Calculated properties

| formula | symmetry | case | functional | remark | ΔE_sub [eV] |
|---|---|---|---|---|---|
| Zr5Si3 | Fmmm | Al(Si) (9-fold site), site fraction 1/12 | LDA | doubtful: it includes the strain energy of another functional's geometry | 1.48 |
| Ag3AuSe2 | R32 | Zn substituting for Au, 1 in 4 | HSE | - | 0.43 |
| Au7Ni | Fm-3m | Pt(Au) (next to 10 Au and 2 Ni), site fraction 1/28 | AM05 | doubtful: it includes the strain energy of another functional's geometry | 0.03 |
| In3Ga2N5 | Imm2 | O substituting for N (site 3 of 3), 1 in 15 | GGA-PBEsol | - | -2.13 |